DFT results

| Formula | Case | Theory | Remark | Isotropic hyperfine coupling constant of ⁵⁹Co [MHz] | Anisotropic ⁵⁹Co hyperfine parameter b (A∥ = a + 2b) [MHz] |
|---|---|---|---|---|---|
| Si | complex formed by substitutional gallium and the cobalt interstitial (Ga_Si–Co_i), charge 0, spin 1, about C3v symmetry, nucleus: Co with 1 Ga at 2.43 Å and 9 Si at 2.45 to 2.76 Å, part of the defect and with the most spin | r²SCAN on HSE06 geometries | transition-metal guests' couplings missed their lab check; the orbital term is left out, and may be large; in a test radical the isotropic part was over 25% off the all-electron value | -97.9 | 8.10 |